| crystal | symmetry | case | method | remark | result |
|---|---|---|---|---|---|
| non-crystalline HfO2 layer over a non-crystalline SiO2 underlayer | - | added F atom (bonded to 2 Hf at 2.07 to 2.24 Å with an angle of 139°; 0.3 Å into the amorphous SiO2 from the interface) at an O vacancy with added 2 F (charge 0; 0.8 Å into the amorphous HfO2 from the interface) in a stack | HSE | one small model of the interface; includes a wider rearrangement of the stack | net charge on F from ground-state IAO population analysis -0.50 e |
| WSi2 | I4/mmm | Hf on W's site | optB86b-vdW on r²SCAN geometries | not checked against measurements; may not be converged with the cell's size | Hf impurity formation energy, referenced to bulk Hf and bulk W 0.28 eV |
| hydrogenated amorphous silicon-carbon alloy (a-SiC:H) with 42 at.% H (model composition Si40C44H60) | - | reaction Si-C + HBr → Si-Br + H-C of one molecule with one Si-C bond, at one 1.88 Å bond picked for a low transition state, with the attacked Si bonded to 3 C and 1 Si, and the leaving C to 2 H and 2 Si at angles of 111°, 111° and 112° to the bond | r²SCAN+rVV10 | this method missed its lab check on reaction energies; the glass is a bond-switching model | reaction Gibbs energy at 25 °C and 1 bar partial pressure of each gas -0.10 eV; reaction Gibbs energy at 400 °C and 1 bar partial pressure of each gas 0.45 eV; reaction Gibbs energy at 900 °C and 1 bar partial pressure of each gas 1.17 eV |
| reaction Ir(Me-amd)(CO)2* + O* → Ir(CH3NC(CH3)NCH2)(CO)2* + OH* on Ir(111) precovered with 7.4 O per nm² | - | 1.61 nm² cell, Me-amd: N,N'-dimethylacetamidinate | harmonic transition-state theory on r²SCAN+rVV10//rev-vdW-DF2 | the same calculation in rev-vdW-DF2 missed its lab check on clean surfaces' barriers; may be too fast, as any rise to the separated fragments isn't counted | log10 k_fwd (s⁻¹ per site, unit coverages) at 200 °C 3.5; log10 k_fwd (s⁻¹ per site, unit coverages) at 300 °C 5.5; log10 k_fwd (s⁻¹ per site, unit coverages) at 400 °C 6.9 |
| F at an interstitial site in amorphous In-Ga-Zn oxide (In:Ga:Zn = 2:1:3 at. ratio) | - | - | HSE06 (relaxed in HSE06) | a learned potential made the glass; not checked against measurements; a lower hop is often missed; one hop doesn't show how mobile it is | SD of the lowest hop barrier over sites, F hopping at charge -1 0.26 eV |
| amorphous Ga-Zn mixed oxide with a molar Ga-to-Zn ratio of 1:5 | - | Zn atom (bonded to 4 O; 3.68 Å from the defect) at an O vacancy holding one H (charge -1; as H on metal; the missing O was bonded to 1 Ga and 3 Zn; nearest metals Ga at 1.6 Å, Zn at 1.7 Å, Zn at 2.1 Å, Zn at 2.2 Å and Zn at 3.0 Å) | r²SCAN | not checked against measurements; a learned potential made the glass; it may ionize in a larger cell; metals trap two of the electrons, and in HSE06 such forms are almost never as stable as charge +1; without the cell's charged background, about 0.2 eV higher per unit of positive charge; with the core hole its sign may differ | initial-state ΔBE(Zn 1s) vs. the Zn mean in the defect-free film -0.18 eV; initial-state zinc 1s core-electron binding energy minus that of the same atom without the defect -0.07 eV |
| C | Fd-3m | Na on C's site, charge -2, spin 1/2, about C3v symmetry | HSE | - | total net spin on carbon atoms 0.95 electrons; total net spin on sodium atoms 0.05 electrons |
| gas-phase proton-transfer reaction Al(CH3)3 + CH3CH2OH → Al(CH3CH2O)(CH3)2 + CH4 | - | - | ωB97X-D3(BJ) | - | length of the reacting Al–C bond in the first reactant 1.96 Å; BO_Mayer(Al–C) of the reacting bond in reactant 1 1.05; q(Al) (Hirshfeld, reactant 1) 0.59 e; R_H–O (reacting bond in reactant 2) 0.96 Å; second-reactant Mayer bond order for the H–O bond that undergoes reaction 0.98 |
| TiC | Fm-3m | Sn on C's site, rich limits set by the pure elements or spontaneous vacancies, ignoring other compounds | optB86b-vdW on r²SCAN geometries | not checked against measurements | solution energy of Sn under Ti-rich conditions, relative to bulk Sn 5.65 eV; solution energy of Sn under C-rich conditions, relative to bulk Sn 6.51 eV |
| AlN | - | (Ti_Al–Hf_Al) defect complex, charge +1, spin 1/2, about Cs symmetry, nucleus: Al with 4 N at 1.87 to 1.90 Å, 3.17 Å from the atom with the most spin, mean of 2 alike | PBEsol on HSE06 geometries | the isotropic part lacks core polarization | ²⁷Al Fermi contact coupling A_iso 9.31 MHz; axial part b of the aluminum-27 hyperfine interaction (A∥ = A_iso + 2b) 0.84 MHz |
| a-InGaZnO4 obtained at a quenching rate of 3 K ps⁻¹ | - | Zn atom (neighbours O at 1.91, 1.97 and 2.05 Å; H at 1.87 Å; nearest metal Zn at 3.12 Å; 1.87 Å from the defect) at an O vacancy holding one H (charge +1; as H on metal; the missing O was bonded to 2 In and 2 Zn; nearest metals Zn at 1.9 Å, In at 2.0 Å, Zn at 2.3 Å, In at 2.4 Å and Ga at 3.4 Å) | r²SCAN ΔSCF | not checked against measurements; a learned potential made the glass; without the cell's charged background, about 0.2 eV higher per unit of positive charge | zinc 2p core-level binding energy minus its mean value in the film without defects 0.32 eV |
| low-quartz SiO2(0001) with 9.7 geminal silanols per square nanometre, in which 6.3 OH per square nanometre have been exchanged for Cl | - | one impact of a neutral 50 eV Ar atom, incident along the normal, aimed at a point 0.1 Å from the highest Si atom, on a line that passes 1.97 Å from Cl 2.7 Å above the top and 1.32 Å from H 1.7 Å above the top, slab at 0 K | RPBE on r²SCAN geometries | not checked against measurements; a longer run might end differently; one trajectory, not a mean | residual energy change ΔE (relaxed slab and departed species at rest minus unperturbed slab and free projectile) 3.66 eV |
| bixbyite In$_{2}$O$_{3}$ | Ia-3 | Er atom occupying an In lattice site, In position of site symmetry C2, defect charge +2 | HSE06 (partly with r²SCAN force constants) + T-matrix | not checked against measurements; the defect's scattering is probably a little low; a charged defect's resonance can depend on the cell's size | lowest-lying phonon scattering resonance frequency, phase-shift derived, sharp or broad 4.0 THz |
| Zn/Si co-substituted GaN in the layered hexagonal phase, kept flat, with cation-site fractions of 8.33% and 8.33%, respectively | - | clamped to the wurtzite phase's (0001) plane at 0% biaxial strain, one quasi-random Ga40Zn4Si4N48 cell | HSE06 on r²SCAN+rVV10 geometries | not checked against measurements | ΔE relative to the wurtzite film 558.0 meV per formula unit |
| the gas-phase ligand exchange WBr5 + TiCl4 → WBr4Cl + TiBrCl3 | - | - | transition-state theory with Eckart tunneling on ωB97M-V//ωB97X-D3(BJ) | not checked against measurements; overstated, as the saddle lies below the reactants; strong spin-orbit coupling is left out | log10 rate constant (cm3 molecule-1 s-1, 100 °C, high-P limit) -14.5; log10 rate constant (cm3 molecule-1 s-1, 200 °C, high-P limit) -14.8; log10 rate constant (cm3 molecule-1 s-1, 300 °C, high-P limit) -15.0; log10 rate constant (cm3 molecule-1 s-1, 400 °C, high-P limit) -15.2 |
| hydroxyl-covered (0001) face of alpha-Al2O3 bearing 15.3 bridged OH groups per square nanometre | - | C atom (in C6H14AlO2; bonded to H, O and 2 C; one of 2 alike) of the adsorbed product of the step O-H* + Al(OiPr)3 → O-Al(OiPr)2* + iPrOH, coverage 0.73 per nm² | HSE06 ΔSCF on r²SCAN+rVV10 geometries | not checked against measurements; the product may have lower forms | core-level C 1s binding-energy shift (relative to C bonded to H, O and 2 C in gaseous Al(OiPr)3) -1.78 eV |
| Ru impurity at the Σ7 (321)[-111] symmetric tilt grain boundary of face-centered cubic Cu | - | one solute atom per 0.96 nm² | RPBE | the same calculation in r2SCAN missed its lab check | E_seg at the most favorable segregation site, relative to a substitutional site in bulk Cu (negative if bound) -0.03 eV |
| gaseous Cu(nacnac)(C2H4) | - | name: (N,N'-dimethyl-2,4-pentanediiminato)(ethylene)copper | ωB97M-V without VV10//ωB97X-D3(BJ) | - | electric dipole moment 0.62 D |
| 3C-SiC | F-43m | Au on Si's site, in its lowest form at each charge | r²SCAN | the spin is unsure; not checked against measurements | relaxation volume ΔV_rel of the 0 charge state 8.8 Å^3; strain derivative of the formation energy in charge state 0 under tensile biaxial strain in the (001) plane -168 meV/%; strain coefficient of the formation energy for uniaxial stress along [110], tension positive, charge state q = 0 -89 meV/% |
| the reaction MoCl4* → MoCl3* + Cl* on Mo(321) precovered with 16.2 B per nm² | - | 1.11 nm² cell | r²SCAN+rVV10//rev-vdW-DF2 | the same calculation in rev-vdW-DF2 missed its lab check on clean surfaces' barriers; the search may have missed a lower arrangement of the layer | energy of the activated complex relative to the reactant in the gas phase -3.46 eV; transition-state energy relative to that on the clean surface, both referenced to the gas phase 2.70 eV |
| amorphous Ga-Zn mixed oxide with a molar Ga-to-Zn ratio of 5:1 | - | Ga atom (with a share of the trapped electrons; neighbours O at 1.92, 1.95 and 1.96 Å; nearest metal Zn at 2.43 Å; 3.13 Å from the defect) at interstitial H (charge -1; as a hydroxyl; nearest metals Ga at 2.3 Å, Ga at 2.4 Å, Ga at 2.6 Å, Zn at 2.7 Å and Ga at 3.1 Å) | r²SCAN | a learned potential made the glass; metals trap two of the electrons | change in s-orbital occupation in the atomic sphere relative to the same atom in the defect-free structure 0.19 |
| reaction CoCp(CO)2(g) + Si2H6(g) → CoSi2(s) + CpH(g) + 2 CO(g) + 5/2 H2(g) | - | - | optB88-vdW//rev-vdW-DF2 | this method missed its lab check, putting depositions too far uphill | ΔE_el for the reaction 0.07 eV; reaction free energy at 200 °C with each gas at 1 bar -2.05 eV; reaction free energy at 300 °C with each gas at 1 bar -2.46 eV; reaction free energy at 400 °C with each gas at 1 bar -2.86 eV |
| (0001) face of beta-Si3N4 bearing 6.0 OH and 6.0 NH species per square nanometre | - | F atom (bonded to B; accepting an H bond from N; one of 2 alike) of intact adsorbed BF3, coverage 0.67 per nm² | PBEsol ΔSCF on r²SCAN+rVV10 geometries | not checked against measurements; the surface is metastable, as it has a lower form; a bond of the surface opens | F 1s binding energy shift relative to F bonded to B in gas-phase BF3 -4.14 eV |
| gaseous Zr(vinyl)(NMe2)3 | - | name: tris(dimethylamido)(vinyl)zirconium | B2GP-PLYP-D3(BJ)//ωB97X-D3(BJ) | not checked against measurements; the ion is at best metastable | electron affinity (adiabatic) -0.23 eV; anion vertical detachment energy 0.28 eV |